Computed values

| compound | space group | system | functional | result |
|---|---|---|---|---|
| rhombohedral ZnPbS2 | R-3m | - | PET-OMat-S (machine-learned potential) | lowest zone-centre optic mode frequency (negative when imaginary) -69.47 cm^-1 |
| monoclinic VNbO4 | Pc | - | PBE | V/N 11.2 Å³/atom |
| cubic MnAuNiIn | F-43m | +1.12% shear, axes [110] and [001] | PBEsol | net magnetic moment μ 1.00 μB/atom |
| orthorhombic ZrWNi | Imma | spins antiparallel between neighbouring (110) planes | PBE | D(E) averaged from about 0.4 eV below to about 0.4 eV above E_F 1.232 states/eV per atom; largest local spin magnetic moment μ_spin 0.000 μ_B; ΔE relative to the ferromagnetic (FM) start 2.04 meV per Ni atom |